Calculated properties

Formula; Space group; System; Functional; Computed E_gap [eV]; observed
In5PAs4; #82; -; r2SCAN0; 1.4; -
Al3PAs2; P3m1; +0.5% biaxial strain in the (0001) plane; GW (G0W0@PBE); 2.0; -
AlCu7; #166; -; r2SCAN+rVV10; 0.0; -
TiZrPb2O6; #99; -; r2SCAN; 2.8; -
ZrSi2O6; C222; +3% biaxial strain in the (010) plane; PBEsol; 4.8; -
cubic perovskite NiKF3; #221; -; PBE+U; 5.2; band gap 6.2 eV (cubic perovskite, approximate value)
NiMnFe; #42; +2% uniaxial strain along [100]; PBEsol; 0.0; -
W3TeO12; #47; -; PBE; 1.2; -
SnTiSi2O8; #143; at 3 GPa; HSEsol; 5.4; -
GeSb2P2I2; R3m; on the lattice of SnSb2P2I2; PBE; 0.0; -
Cd3S2Te; #139; -; HSE03; 0.0; -
α-BiF3; -; -; PBE; 4.0; -